Relaxed structures from a DFT study of Ag on Ge's site at the 90° Shockley partial in Ge (Fd-3m)

They can include metastable forms and reference structures, such as a clean host or a free molecule. Learned potentials proposed many of the starting structures, and made any amorphous part.

The defect in the dipole's cell (AgGe575, charge -1), relaxed in r2SCAN:
576
Lattice="19.6782 -19.7375 0.0104 21.9969 19.7375 -0.0297 0 0 16.0607" pbc="T T T"
Ge 20.499 -16.854 0.02
Ge 22.78 -16.02 0.016
Ge 22.69 -13.563 0.011
Ge 15.743 -13.536 0.019
Ge 18.06 -12.719 0.016
Ge 24.969 -12.7 0.007
Ge 11.008 -10.294 0.018
Ge 18.027 -10.255 0.011
Ge 24.94 -10.26 0.002
Ge 20.348 -9.442 0.008
Ge 20.378 -6.981 0.007
Ge 15.732 -6.156 0.002
Ge 22.703 -6.16 0.001
Ge 29.559 -6.227 0.01
Ge 8.608 -6.142 0.011
Ge 29.588 -3.79 0.005
Ge 8.523 -3.667 0.001
Ge 15.835 -3.687 0.002
Ge 22.811 -3.699 0
Ge 3.817 -2.878 0.027
Ge 18.209 -2.877 0
Ge 18.528 -0.425 0.007
Ge 38.184 -0.405 0.026
Ge 1.121 0.417 0.043
Ge 7.672 2.915 -0.003
Ge 21.158 2.871 -0.001
Ge 14.36 3.019 0.016
Ge 30.645 3.573 0.031
Ge 23.507 3.702 -0.005
Ge 37.838 3.743 0
Ge 16.663 3.765 0.002
Ge 30.661 6.08 0.009
Ge 16.721 6.201 0.006
Ge 23.612 6.164 -0.003
Ge 33.006 6.939 -0.005
Ge 19.026 7.009 -0.001
Ge 25.955 6.973 -0.003
Ge 25.982 9.443 -0.002
Ge 12.155 9.452 -0.016
Ge 19.042 9.458 0.006
Ge 14.454 10.253 0.021
Ge 21.345 10.288 -0.003
Ge 28.316 10.258 0.009
Ge 21.301 12.748 0.002
Ge 28.286 12.738 -0.001
Ge 16.69 13.558 0.019
Ge 23.609 13.567 -0.004
Ge 23.508 16.028 0
Ge 18.828 16.864 0.026
Ge 36.239 -3.727 0.098
Ge 31.889 -3.052 0.126
Ge 3.487 -0.414 0.087
Ge 7.948 0.448 0.075
Ge 14.423 12.683 0.059
Ge 13.926 0.642 0.274
Ge 32.552 -0.736 0.48
Ge 11.606 0.648 1.306
Ge 11.044 3 1.842
Ge 12.196 -6.08 1.944
Ge 12.232 -3.575 1.876
Ge 28.898 -0.474 1.926
Ag 34.621 -0.501 1.872
Ge 24.36 0.405 1.926
Ge 8.708 7.053 1.937
Ge 17.042 -16.848 2.03
Ge 19.336 -16.012 2.028
Ge 19.235 -13.553 2.021
Ge 26.117 -13.536 1.999
Ge 14.51 -12.777 2.026
Ge 21.537 -12.73 2.017
Ge 14.505 -10.285 2.014
Ge 21.504 -10.272 2.012
Ge 28.363 -10.267 1.981
Ge 16.844 -9.454 2.021
Ge 30.674 -9.522 2.001
Ge 9.839 -9.433 2.026
Ge 23.806 -9.439 2.012
Ge 30.657 -7.112 2.006
Ge 16.877 -6.976 2.023
Ge 23.836 -6.987 2.009
Ge 9.841 -6.924 2.014
Ge 19.223 -6.165 2.016
Ge 26.146 -6.173 1.999
Ge 5.025 -3.688 2.04
Ge 19.331 -3.698 2.018
Ge 26.244 -3.717 1.997
Ge 21.681 -2.872 2.004
Ge 28.563 -2.929 2.028
Ge 7.348 -2.826 2.046
Ge 14.678 -2.815 1.987
Ge 21.982 -0.418 1.985
Ge 17.495 0.424 2.036
Ge 39.347 0.419 2.005
Ge 4.258 2.882 2.018
Ge 17.722 2.881 2.014
Ge 24.67 2.859 1.987
Ge 34.222 3.547 2.011
Ge 27.067 3.639 1.977
Ge 20.044 3.707 2.008
Ge 6.503 3.761 1.982
Ge 13.273 3.897 1.997
Ge 27.136 6.123 1.99
Ge 34.172 6.061 2.004
Ge 20.146 6.165 2.006
Ge 13.299 6.302 2.01
Ge 29.499 6.916 2.031
Ge 15.609 7.035 2.013
Ge 22.466 6.997 2.003
Ge 29.509 9.423 2.013
Ge 15.608 9.462 2.025
Ge 22.495 9.46 2.006
Ge 17.899 10.286 2.012
Ge 24.818 10.281 2.003
Ge 17.85 12.73 2.018
Ge 24.788 12.749 2.006
Ge 20.136 13.569 2.009
Ge 27.109 13.58 2.006
Ge 20.027 16.023 2.008
Ge 22.312 16.851 2.003
Ge 21.999 19.314 2.002
Ge 32.934 -6.319 2.097
Ge 15.18 -0.384 2.084
Ge 4.663 0.432 2.094
Ge 31.773 2.73 2.085
Ge 32.922 -3.912 2.154
Ge 35.11 -2.943 2.152
Ge 7.079 -0.356 2.2
Ge 31.254 0.286 2.346
Ge 11.741 -0.357 3.611
Ge 35.905 0.331 3.829
Ge 11.127 -2.764 3.911
Ge 27.722 0.37 3.896
Ge 9.886 3.85 3.863
Ge 9.871 6.272 3.921
Ge 20.509 -16.85 4.037
Ge 22.787 -16.012 4.036
Ge 15.74 -13.569 4.023
Ge 22.688 -13.561 4.026
Ge 18.056 -12.738 4.027
Ge 24.975 -12.732 4.018
Ge 11.006 -10.297 4.03
Ge 18.027 -10.274 4.023
Ge 24.935 -10.288 4.015
Ge 20.347 -9.453 4.02
Ge 27.227 -9.473 3.997
Ge 13.335 -9.422 4.011
Ge 20.38 -6.992 4.018
Ge 27.228 -7.046 4.009
Ge 13.349 -6.918 3.988
Ge 29.536 -6.322 4.011
Ge 22.7 -6.163 4.014
Ge 8.678 -6.053 4.032
Ge 15.713 -6.126 4.028
Ge 29.559 -3.918 4.028
Ge 22.807 -3.706 4.007
Ge 15.789 -3.645 4.034
Ge 8.665 -3.532 4.026
Ge 3.79 -2.887 4.037
Ge 18.185 -2.861 4.027
Ge 25.132 -2.884 3.998
Ge 3.466 -0.422 4.041
Ge 25.39 -0.43 3.962
Ge 38.252 -0.428 4.014
Ge 1.136 0.422 4.019
Ge 20.88 0.417 4.025
Ge 28.191 2.806 4.016
Ge 35.534 2.791 4.002
Ge 14.295 2.907 3.981
Ge 21.171 2.873 4.01
Ge 7.62 3.013 4.016
Ge 16.608 3.711 4.016
Ge 23.522 3.699 3.995
Ge 37.822 3.704 3.997
Ge 16.699 6.164 4.019
Ge 23.624 6.167 4.002
Ge 33.003 6.934 4.011
Ge 19.008 6.986 4.013
Ge 25.971 6.978 3.995
Ge 12.159 7.065 4.015
Ge 19.032 9.438 4.015
Ge 12.15 9.482 4.021
Ge 26 9.459 4.003
Ge 14.462 10.24 4.042
Ge 21.335 10.275 4.014
Ge 28.34 10.294 4.011
Ge 21.295 12.733 4.014
Ge 28.334 12.792 4.007
Ge 23.599 13.556 4.011
Ge 23.491 16.015 4.009
Ge 18.874 16.841 4.023
Ge 36.309 -3.81 4.062
Ge 18.506 -0.409 4.082
Ge 14.036 0.446 4.063
Ge 30.641 3.551 4.11
Ge 30.657 6.064 4.067
Ge 14.443 12.659 4.07
Ge 16.722 13.5 4.054
Ge 31.791 -3.045 4.17
Ge 8.048 0.625 4.303
Ge 31.287 -0.68 4.684
Ge 10.357 0.638 5.345
Ge 28.954 -0.645 5.725
Ge 34.97 -0.441 5.931
Ge 10.921 2.979 5.872
Ge 17.028 -16.86 6.041
Ge 19.326 -16.023 6.045
Ge 19.227 -13.563 6.038
Ge 26.122 -13.513 6.04
Ge 14.555 -12.739 6.029
Ge 21.53 -12.739 6.036
Ge 14.527 -10.26 6.016
Ge 21.493 -10.282 6.031
Ge 28.385 -10.261 5.999
Ge 23.796 -9.457 6.022
Ge 30.685 -9.464 6.036
Ge 9.835 -9.438 6.037
Ge 16.86 -9.443 6.027
Ge 16.891 -6.974 6.023
Ge 23.816 -7.008 6.024
Ge 30.682 -7.043 6.042
Ge 9.839 -6.933 6.037
Ge 19.233 -6.164 6.023
Ge 26.121 -6.203 6.015
Ge 12.188 -6.087 6.012
Ge 26.182 -3.765 6.015
Ge 5.008 -3.709 6.034
Ge 19.344 -3.703 6.02
Ge 12.217 -3.584 5.987
Ge 28.484 -3.018 6
Ge 21.693 -2.872 6.016
Ge 35.185 -2.92 6.048
Ge 7.31 -2.821 6.022
Ge 21.998 -0.42 6.021
Ge 24.338 0.421 5.989
Ge 39.405 0.418 5.998
Ge 4.268 2.899 6.032
Ge 17.709 2.873 6.026
Ge 24.647 2.875 6.01
Ge 13.233 3.739 5.998
Ge 20.041 3.699 6.016
Ge 27.024 3.68 6.001
Ge 34.328 3.665 6.011
Ge 6.519 3.79 6.045
Ge 34.233 6.142 6.013
Ge 13.267 6.183 6.006
Ge 20.144 6.161 6.02
Ge 27.116 6.152 6.012
Ge 8.732 7.044 5.956
Ge 15.574 6.985 6.029
Ge 22.469 6.985 6.013
Ge 29.472 6.954 6.038
Ge 15.593 9.423 6.045
Ge 22.495 9.449 6.018
Ge 29.498 9.447 6.024
Ge 17.897 10.235 6.035
Ge 24.818 10.266 6.014
Ge 17.87 12.672 6.041
Ge 24.782 12.734 6.014
Ge 20.144 13.553 6.029
Ge 27.101 13.562 6.014
Ge 20.047 16.011 6.022
Ge 22.331 16.85 6.024
Ge 22.069 19.322 6.019
Ge 32.982 -6.269 6.085
Ge 32.965 -3.847 6.134
Ge 14.632 -2.813 6.067
Ge 6.799 -0.383 6.131
Ge 4.494 0.431 6.074
Ge 17.325 0.429 6.092
Ge 32.009 2.783 6.112
Ge 14.898 -0.346 6.202
Ge 32.673 0.373 6.383
Ge 10.223 -0.389 7.625
Ge 27.947 0.34 7.818
Ge 10.846 -2.801 7.919
Ge 25.522 -0.432 7.941
Ge 36.046 0.374 7.941
Ge 9.889 3.839 7.913
Ge 15.735 -13.564 8.045
Ge 22.697 -13.558 8.043
Ge 18.053 -12.735 8.047
Ge 24.975 -12.693 8.039
Ge 11.005 -10.292 8.045
Ge 18.02 -10.267 8.041
Ge 24.948 -10.251 8.033
Ge 13.343 -9.45 8.024
Ge 20.342 -9.448 8.038
Ge 27.249 -9.434 8.007
Ge 13.375 -6.962 8.001
Ge 20.373 -6.986 8.037
Ge 27.269 -6.994 8.021
Ge 15.73 -6.156 8.032
Ge 22.697 -6.163 8.032
Ge 29.576 -6.194 8.042
Ge 8.605 -6.138 8.04
Ge 36.318 -3.794 8.037
Ge 8.52 -3.663 8.032
Ge 15.834 -3.687 8.032
Ge 22.804 -3.701 8.03
Ge 29.612 -3.749 8.045
Ge 18.208 -2.877 8.029
Ge 25.134 -2.876 8.018
Ge 18.529 -0.425 8.034
Ge 38.352 -0.431 8.015
Ge 20.866 0.419 8.009
Ge 28.217 2.808 7.97
Ge 35.529 2.815 8.027
Ge 7.671 2.916 8.028
Ge 21.159 2.872 8.027
Ge 14.36 3.017 8.046
Ge 30.633 3.577 8.042
Ge 23.507 3.702 8.02
Ge 37.829 3.707 8.03
Ge 16.664 3.762 8.032
Ge 30.655 6.083 8.031
Ge 16.723 6.197 8.036
Ge 23.611 6.165 8.026
Ge 9.865 6.261 7.965
Ge 33 6.94 8.014
Ge 12.165 7.034 8.008
Ge 19.03 7.002 8.034
Ge 25.954 6.972 8.024
Ge 19.048 9.448 8.045
Ge 25.979 9.443 8.027
Ge 12.16 9.454 8.015
Ge 21.349 10.282 8.03
Ge 28.313 10.259 8.035
Ge 21.31 12.739 8.034
Ge 28.283 12.739 8.028
Ge 16.72 13.508 8.032
Ge 23.616 13.563 8.029
Ge 23.516 16.023 8.031
Ge 18.891 16.835 8.031
Ge 20.509 -16.853 8.055
Ge 22.788 -16.015 8.05
Ge 3.823 -2.878 8.061
Ge 3.507 -0.413 8.13
Ge 1.152 0.419 8.089
Ge 7.943 0.448 8.108
Ge 14.46 10.251 8.053
Ge 14.434 12.682 8.084
Ge 31.923 -2.992 8.167
Ge 13.927 0.64 8.305
Ge 32.494 -0.646 8.662
Ge 11.606 0.648 9.336
Ge 34.786 -0.632 9.752
Ge 12.232 -3.574 9.906
Ge 11.045 3 9.873
Ge 26.125 -13.528 10.031
Ge 14.503 -12.792 10.049
Ge 21.536 -12.731 10.047
Ge 14.499 -10.295 10.041
Ge 21.502 -10.273 10.042
Ge 28.377 -10.251 10.011
Ge 30.691 -9.498 10.029
Ge 9.834 -9.425 10.05
Ge 23.805 -9.439 10.042
Ge 30.683 -7.079 10.033
Ge 23.833 -6.987 10.038
Ge 9.839 -6.918 10.041
Ge 19.218 -6.168 10.046
Ge 26.143 -6.17 10.029
Ge 12.195 -6.078 9.973
Ge 19.326 -3.701 10.048
Ge 26.236 -3.716 10.027
Ge 21.675 -2.874 10.035
Ge 14.679 -2.814 10.017
Ge 21.972 -0.419 10.013
Ge 28.796 -0.45 9.955
Ge 24.344 0.407 9.955
Ge 39.372 0.421 10.046
Ge 17.724 2.88 10.044
Ge 24.663 2.861 10.016
Ge 34.175 3.533 10.019
Ge 27.058 3.643 10.005
Ge 20.048 3.705 10.04
Ge 6.509 3.767 10.014
Ge 13.274 3.897 10.027
Ge 27.131 6.126 10.019
Ge 34.157 6.057 10.017
Ge 20.148 6.162 10.042
Ge 13.301 6.301 10.04
Ge 15.612 7.031 10.043
Ge 22.468 6.995 10.036
Ge 8.716 7.066 9.967
Ge 29.505 9.428 10.039
Ge 22.496 9.459 10.042
Ge 17.903 10.285 10.049
Ge 24.819 10.279 10.036
Ge 24.787 12.748 10.042
Ge 20.146 13.56 10.044
Ge 27.109 13.579 10.04
Ge 20.04 16.012 10.042
Ge 22.321 16.848 10.037
Ge 22.018 19.313 10.048
Ge 17.046 -16.852 10.06
Ge 19.339 -16.013 10.061
Ge 19.234 -13.556 10.052
Ge 16.838 -9.461 10.05
Ge 16.873 -6.981 10.052
Ge 32.971 -6.285 10.126
Ge 5.023 -3.689 10.076
Ge 35.219 -3.017 10.065
Ge 28.548 -2.914 10.059
Ge 7.347 -2.826 10.081
Ge 15.183 -0.384 10.114
Ge 4.665 0.434 10.139
Ge 17.5 0.424 10.066
Ge 31.712 2.759 10.122
Ge 4.264 2.886 10.052
Ge 29.492 6.922 10.054
Ge 15.613 9.457 10.055
Ge 17.858 12.731 10.057
Ge 32.955 -3.862 10.178
Ge 7.08 -0.356 10.238
Ge 31.091 0.347 10.376
Ge 11.743 -0.357 11.64
Ge 35.748 0.357 11.846
Ge 11.128 -2.764 11.942
Ge 27.667 0.377 11.947
Ge 9.889 3.852 11.894
Ge 24.975 -12.731 12.048
Ge 11.001 -10.288 12.05
Ge 24.937 -10.287 12.044
Ge 20.341 -9.459 12.049
Ge 27.229 -9.47 12.026
Ge 13.333 -9.422 12.038
Ge 20.375 -6.997 12.047
Ge 27.231 -7.043 12.034
Ge 13.349 -6.918 12.016
Ge 29.541 -6.315 12.036
Ge 22.694 -6.166 12.043
Ge 29.567 -3.911 12.043
Ge 22.8 -3.709 12.037
Ge 25.121 -2.886 12.028
Ge 25.353 -0.428 12.002
Ge 38.161 -0.425 11.987
Ge 35.484 2.83 12.002
Ge 14.297 2.907 12.011
Ge 21.172 2.87 12.044
Ge 7.623 3.015 12.048
Ge 16.61 3.71 12.047
Ge 23.522 3.697 12.029
Ge 37.805 3.69 12.023
Ge 23.625 6.166 12.036
Ge 9.874 6.275 11.95
Ge 32.991 6.946 12.027
Ge 19.008 6.989 12.047
Ge 25.972 6.977 12.029
Ge 12.161 7.069 12.043
Ge 12.153 9.487 12.049
Ge 26.001 9.458 12.036
Ge 28.341 10.292 12.043
Ge 28.334 12.79 12.039
Ge 23.596 13.558 12.048
Ge 18.884 16.858 12.048
Ge 20.508 -16.851 12.071
Ge 22.787 -16.012 12.067
Ge 15.724 -13.579 12.053
Ge 22.688 -13.561 12.056
Ge 18.045 -12.748 12.056
Ge 18.02 -10.281 12.052
Ge 8.679 -6.054 12.064
Ge 15.712 -6.127 12.057
Ge 36.313 -3.753 12.118
Ge 15.789 -3.645 12.064
Ge 8.666 -3.533 12.058
Ge 3.784 -2.887 12.075
Ge 18.185 -2.862 12.058
Ge 3.457 -0.422 12.086
Ge 18.508 -0.409 12.115
Ge 1.12 0.42 12.075
Ge 14.039 0.446 12.093
Ge 20.883 0.416 12.061
Ge 28.167 2.811 12.052
Ge 30.643 6.085 12.095
Ge 16.7 6.164 12.05
Ge 19.03 9.444 12.055
Ge 14.468 10.24 12.068
Ge 21.334 10.278 12.051
Ge 14.449 12.659 12.1
Ge 21.29 12.738 12.058
Ge 16.712 13.538 12.075
Ge 23.482 16.016 12.051
Ge 31.799 -3.023 12.194
Ge 30.608 3.581 12.153
Ge 8.052 0.626 12.336
Ge 31.226 -0.664 12.657
Ge 10.362 0.639 13.376
Ge 28.929 -0.659 13.745
Ge 10.924 2.98 13.902
Ge 14.526 -10.256 14.044
Ge 28.383 -10.264 14.028
Ge 26.117 -6.21 14.042
Ge 12.19 -6.088 14.042
Ge 26.178 -3.773 14.039
Ge 12.219 -3.585 14.017
Ge 28.48 -3.035 14.023
Ge 21.693 -2.873 14.049
Ge 34.88 -0.408 13.971
Ge 24.336 0.42 14.04
Ge 39.268 0.41 14.041
Ge 24.645 2.874 14.048
Ge 13.235 3.742 14.028
Ge 20.042 3.699 14.048
Ge 27.02 3.68 14.046
Ge 34.298 3.713 14.023
Ge 13.268 6.186 14.036
Ge 27.117 6.152 14.049
Ge 34.217 6.175 14.028
Ge 8.731 7.042 13.985
Ge 22.469 6.986 14.046
Ge 24.819 10.266 14.046
Ge 24.782 12.734 14.048
Ge 27.102 13.56 14.046
Ge 21.986 19.322 14.049
Ge 17.004 -16.855 14.073
Ge 19.311 -16.03 14.072
Ge 19.219 -13.568 14.068
Ge 26.122 -13.513 14.069
Ge 14.551 -12.733 14.059
Ge 21.524 -12.744 14.064
Ge 21.489 -10.286 14.06
Ge 23.792 -9.461 14.051
Ge 30.683 -9.467 14.063
Ge 9.837 -9.441 14.068
Ge 16.86 -9.441 14.056
Ge 16.891 -6.973 14.052
Ge 23.813 -7.013 14.051
Ge 30.679 -7.048 14.068
Ge 9.841 -6.936 14.067
Ge 32.98 -6.278 14.108
Ge 19.234 -6.164 14.054
Ge 5.008 -3.711 14.066
Ge 19.345 -3.703 14.052
Ge 35.155 -2.883 14.111
Ge 7.311 -2.823 14.054
Ge 14.633 -2.813 14.098
Ge 21.998 -0.421 14.062
Ge 4.498 0.431 14.108
Ge 17.326 0.429 14.124
Ge 31.987 2.811 14.132
Ge 4.268 2.898 14.063
Ge 17.709 2.874 14.058
Ge 6.519 3.79 14.075
Ge 20.144 6.161 14.051
Ge 15.575 6.989 14.058
Ge 29.472 6.958 14.079
Ge 15.591 9.428 14.076
Ge 22.495 9.449 14.051
Ge 29.499 9.448 14.059
Ge 17.886 10.265 14.064
Ge 17.844 12.714 14.082
Ge 20.126 13.574 14.064
Ge 20.014 16.036 14.079
Ge 22.308 16.858 14.063
Ge 32.953 -3.86 14.155
Ge 6.801 -0.385 14.163
Ge 14.898 -0.346 14.233
Ge 32.579 0.393 14.34
Ge 10.227 -0.39 15.654
Ge 10.848 -2.802 15.949
Ge 27.989 0.33 15.864
Ge 9.889 3.839 15.943
Ge 27.24 -9.449 16.036
Ge 13.377 -6.962 16.032
Ge 27.255 -7.013 16.049
Ge 25.145 -2.877 16.048
Ge 25.551 -0.435 15.981
Ge 20.865 0.418 16.046
Ge 35.856 0.504 15.999
Ge 28.231 2.803 16.007
Ge 35.522 2.926 16.021
Ge 9.864 6.259 15.995
Ge 12.163 7.033 16.037
Ge 13.345 -9.449 16.056
